Calculated properties

| Crystal | Space group | Functional | Result |
|---|---|---|---|
| CrO₆Sc₃ | R3̄ | r2SCAN+U | Sc 3d electron count per atom (filled states) 1.2; centre of gravity of the occupied Sc 3d states with respect to the top of the valence band -3.59 eV; Cr 3d electron count per atom (filled states) 4.1; centre of gravity of the occupied Cr 3d states with respect to the top of the valence band -2.16 eV; O 2p electron count per atom (filled states) 5.0; centre of gravity of the occupied O 2p states with respect to the top of the valence band -3.19 eV |
| C₁₅H₂₀N₄ | C2/m | r2SCAN+rVV10 | C 2p electron count per atom (filled states) 2.9; centre of gravity of the occupied C 2p states with respect to the top of the valence band -5.40 eV; H 1s electron count per atom (filled states) 0.7; centre of gravity of the occupied H 1s states with respect to the top of the valence band -5.84 eV; N 2p electron count per atom (filled states) 3.2; centre of gravity of the occupied N 2p states with respect to the top of the valence band -4.64 eV |